Nb (niobium metal) (Im-3m, cubic), B_i at the pure screw dislocation, b = (1/2)⟨111⟩,, Burgers vector 1/2⟨111⟩, line along ⟨111⟩, one defect per 8.5 Å of line | r2SCAN on PBEsol geometries (remark: this method missed its lab check in other metals) | dislocation binding energy Eb (Eb > 0 means attraction) 0.49 eV
isolated slab with 6 metal-atom layers built from bulk ferroelectric Pca21 Hf0.5Zr0.5O2 in the (100) orientation, polar axis c, Hf and Zr in alternate planes, with 2 H2O taken up on each face per 26 Å² cell | PBEsol on r2SCAN+rVV10 geometries (remark: the same calculation in r2SCAN+rVV10 missed its lab check) | γ_surf (mean of both faces, relative to the crystal and free H2O at 0 K) -0.18 J/m²
clean InSb(110), reaction AsH3(g) → AsH2* + H* (dissociative adsorption; AsH2 goes to the In atom and H to the Sb atom) at two bonded surface atoms (bare In and bare Sb), 1.80 nm² cell | rev-vdW-DF2//r2SCAN+rVV10 (remark: not checked against measurements) | adsorption energy prior to reaction, negative for binding -0.43 eV | energy of the product relative to the separated reactants -0.09 eV | E(product, best site found) − E(separated reactants) -0.35 eV
the reaction SiCl4* → SiCl3* + Cl* on Co/Si-terminated CoSi(100) precovered with 13.7 Si per nm², 1.17 nm² cell | harmonic transition-state theory on RPBE//rev-vdW-DF2 (remark: the saddle is mainly another motion than the bond's breaking; may be too fast, as any rise to the separated fragments isn't counted; the reactant is unbound in this method, so this means little) | log10(k1/s⁻¹), forward step, T = 200 °C 2.5 | log10(k1/s⁻¹), forward step, T = 300 °C 4.2 | log10(k1/s⁻¹), forward step, T = 400 °C 5.4
dicobalt hexacarbonyl tert-butylacetylene adsorbed on bare GaAs(110), coverage 0.74 per nm², intact | ωB97M-V//r2SCAN+rVV10 (remark: the same calculation in r2SCAN+rVV10 missed its lab check) | binding energy to the surface (negative if bound) -0.96 eV
Ge–Ge bond rupture on NH2O⁻ attack in aqueous medium (germanium represented by the cluster Ge(OH)3–GeH3), 3 further explicit waters, etchant at 1 mol/L, associative path | ωB97M-V/C-PCM//B3LYP-D4 (remark: this method missed its lab check; ωB97M-V's barriers for Ge and SiGe are far above those from measured etch rates) | maximum Gibbs energy rise from the reactants or any minimum to a later transition state at 25 °C 74.3 kJ/mol | log10 k (Eyring, per bond, k in s⁻¹, 25 °C, 1 M etchant) -0.2
monolayer h-BN, reaction ZnEt2 → ZnEt* + Et* (dissociative adsorption), 1.35 nm² cell | r2SCAN+rVV10 (remark: charges from the smooth valence density) | QTAIM charge on the reacting B atom at the transition state 2.17 e | QTAIM charge on the reacting N atom at the transition state -2.21 e | QTAIM charge on the reacting Zn atom at the transition state 0.93 e | QTAIM charge on the reacting C atom at the transition state -0.51 e
metathesis reaction VOCl3 + SiH(CH3)3 → VH(O)Cl2 + SiCl(CH3)3 in the gas phase | transition-state theory with Eckart tunneling on ωB97M-V//ωB97X-D3(BJ) (remark: not checked against measurements) | log10 of the reaction efficiency k/k_coll at 100 °C in the high-pressure limit -15.5 | log10 of the reaction efficiency k/k_coll at 200 °C in the high-pressure limit -13.4 | log10 of the reaction efficiency k/k_coll at 300 °C in the high-pressure limit -12.0 | log10 of the reaction efficiency k/k_coll at 400 °C in the high-pressure limit -11.1
P in place of one Ti atom 0.2 Å below the TiN(100) surface, P relaxes off the site | RPBE on rescaled rev-vdW-DF2 geometries (remark: the same calculation in rev-vdW-DF2 missed its lab check on pure metals) | E_form(P_Ti) with respect to PH3(g) − 3/2 H2(g) and solid Ti 3.69 eV | ΔE_seg (this site minus the equivalent site at 4.2 Å depth) -2.15 eV
HfC (hafnium monocarbide) (Fm-3m, cubic), chlorine interstitial defect (Cl_i), most stable site, Cl taken from Cl2 gas | r2SCAN+rVV10 on rescaled r2SCAN geometries (remark: not checked against measurements) | dissolution energy neglecting zero-point vibrations 4.08 eV | zero-point-corrected dissolution energy (zero-point term from r²SCAN) 4.13 eV
rutile stannic oxide, aluminum–antimony defect pair (Al_Sn–Sb_Sn), charge +1, spin 1/2, about C1 symmetry, nucleus: O with 1 Al at 2.12 Å and 2 Sn at 2.22 Å, with the most spin | hybrid DFT (HSE06) | integrated p spin density inside the atomic PAW sphere 0.707 electrons
Ca5Hf4O13 (Cmc21) | DFT (LDA) (remark: this method missed its lab check) | calculated energy gap 4.46 eV